With rev-vdW-DF2 on r2SCAN+rVV10 geometries, we obtain for one N atom on free-standing graphene with a Stone-Thrower-Wales defect (remark: r2SCAN+rVV10 missed the one such barrier measured; bonds of the sheet break open; partly strain, at r2SCAN+rVV10's lattice constant) an energy at the permeation saddle point (free-atom limit taken as zero) of -1.68 eV, a through-sheet TS energy relative to ½ N2 of 3.43 eV and an energy relative to an adatom on the pristine sheet, at the transition state for passing through of -0.90 eV.
Calculations on one Br atom on free-standing graphene with a single C vacancy whose 3 rim atoms are replaced by N with rev-vdW-DF2 on r2SCAN+rVV10 geometries (remark: r2SCAN+rVV10 missed the one such barrier measured; bonds of the sheet break open; partly strain, at r2SCAN+rVV10's lattice constant) yield an energy at the permeation saddle point (free-atom limit taken as zero) of 4.91 eV, a through-sheet TS energy relative to ½ Br2 of 6.14 eV and an energy relative to an adatom on the pristine sheet, at the transition state for passing through of 5.77 eV.